First-principles data

We ran DD-RSH-CAM on a Cr substitutional on Al in GaAlSb₂ (#115) (an ordered alloy) and found that its distance between Cr and its nearest neighbor Sb in the 0 charge state is 2.68 Å, its Cr dopant offset from the lattice site at q = 0 is 0.08 Å, its distance between Cr and its nearest neighbor Sb in the -1 charge state is 2.70 Å and its Cr dopant offset from the lattice site at q = -1 is 0.04 Å.